First-principles data

Task: estimate the PBEsol on HSE06 geometries result for Na_Ga in zinc-blende GaAs (S = 1/2 center, net charge -1, symmetry ~C3v).
Answer: total arsenic spin population 0.84 electrons, total gallium spin population 0.11 electrons and total sodium spin population 0.05 electrons